La3Mo4O16F [No. 2], O_F, at the defect's most favorable μ limit by r2SCAN with HSE06 band edges -> midgap formation energy 1.13 eV
Bi3In4S10 [P-1], N on S's site, site 2i at 0.37 0.52 0.9 by r2SCAN with HSE06 band edges -> trap level E_t − E_v (3+/-) 0.55 eV, trap depth E_c − E_t (3+/-) 1.03 eV
SrCuSi4O10 [No. 130], migration of the strontium vacancy, ion charge: 2, path: the easiest that leads in all three directions by r2SCAN on a learned potential's paths -> activation energy for migration in all three dimensions 5.03 eV
Zn3V4(PO4)6(001) surface [No. 2], O termination above V, O and P, from the bulk band edges by r2SCAN+U -> E_vac − E_CBM 4.3 eV
BiGaTeO6 [P312], (11-20) surface, ending in half a plane of O over half a plane of O and O, from the bulk band edges by hybrid DFT (HSE06) -> E_vac − E_CBM 3.6 eV
ZrPt3Al2 [P63/mmc], (10-10) surface, ending in half a plane of ZrPt over PtAl by DFT (r2SCAN) -> surface energy per unit area 2.1 J m-2
NiAuIn2 [P-3m1], (0001) surface, ending in half a plane of Au over In by DFT (r2SCAN) -> surface energy per unit area 1.2 J m-2
MnFeO(BO3) [No. 62], (110) surface, half a plane of O termination above B, from the bulk band edges by hybrid DFT (HSE06) -> E_vac − E_CBM 3.7 eV